DFT results

r²SCAN run on Pd5Sn7 (#5) finished: first-neighbor distance r(Pd–Sn) = 2.72 angstrom
r²SCAN run on KSrScSi2O7 (#14) finished: first-neighbor distance r(Si–O) = 1.61 angstrom, first-neighbor distance r(Sc–O) = 2.06 angstrom, first-neighbor distance r(Sr–O) = 2.59 angstrom, first-neighbor distance r(K–O) = 2.64 angstrom
r²SCAN run on Ti4WPd3 (#123) finished: first-neighbor distance r(Ti–W) = 2.68 angstrom, first-neighbor distance r(Ti–Pd) = 2.74 angstrom
r²SCAN run on Co3RhPt4 (#51) finished: shortest Pt–Pt distance = 2.64 angstrom, first-neighbor distance r(Co–Pt) = 2.65 angstrom, first-neighbor distance r(Co–Rh) = 2.66 angstrom, shortest Co–Co distance = 2.67 angstrom
r²SCAN run on ScAuZn (#189) finished: first-neighbor distance r(Au–Zn) = 2.65 angstrom, first-neighbor distance r(Sc–Au) = 2.84 angstrom
r2SCAN+U run on CdNiF4 (Cmmm) finished: first-neighbor distance r(Ni–F) = 1.98 angstrom, first-neighbor distance r(Cd–F) = 2.21 angstrom
r2SCAN+rVV10 run on K3NaNp2S6 (#12) finished: first-neighbor distance r(Np–S) = 2.71 angstrom, first-neighbor distance r(Na–S) = 2.91 angstrom, first-neighbor distance r(K–S) = 3.07 angstrom
r²SCAN run on Sr2MgAl7 (#115) finished: shortest Al–Al distance = 2.61 angstrom, first-neighbor distance r(Mg–Al) = 2.75 angstrom, first-neighbor distance r(Sr–Al) = 3.40 angstrom
r²SCAN run on Sc6CuZn5 (Cmmm) finished: first-neighbor distance r(Sc–Cu) = 2.83 angstrom, first-neighbor distance r(Sc–Zn) = 2.86 angstrom
r²SCAN run on Ca2Pd4Zn3 (Cmce) finished: first-neighbor distance r(Pd–Zn) = 2.53 angstrom, first-neighbor distance r(Ca–Pd) = 2.96 angstrom
r2SCAN+U run on Fe2HfSnO6 (#1) finished: first-neighbor distance r(Fe–O) = 2.02 angstrom, first-neighbor distance r(Sn–O) = 2.02 angstrom, first-neighbor distance r(Hf–O) = 2.03 angstrom
r²SCAN run on LiScCoSb (#216) finished: first-neighbor distance r(Li–Sb) = 2.69 angstrom, first-neighbor distance r(Sc–Co) = 2.69 angstrom
r2SCAN+rVV10 run on C26H32B2N2P2 (#2) finished: first-neighbor distance r(C–H) = 1.08 angstrom, first-neighbor distance r(H–B) = 1.21 angstrom, first-neighbor distance r(C–N) = 1.33 angstrom, shortest C–C distance = 1.39 angstrom, first-neighbor distance r(C–P) = 1.81 angstrom
r²SCAN run on LiMgPd2Al2 (#164) finished: first-neighbor distance r(Pd–Al) = 2.58 angstrom, first-neighbor distance r(Li–Mg) = 2.65 angstrom
r²SCAN run on Eu2Co2GeC (#71) finished: first-neighbor distance r(Co–C) = 1.76 angstrom, first-neighbor distance r(Co–Ge) = 2.37 angstrom, first-neighbor distance r(Eu–C) = 2.65 angstrom
r²SCAN run on AgZn8Ga2 (#12) finished: first-neighbor distance r(Zn–Ga) = 2.48 angstrom, shortest Zn–Zn distance = 2.49 angstrom, first-neighbor distance r(Ag–Zn) = 2.59 angstrom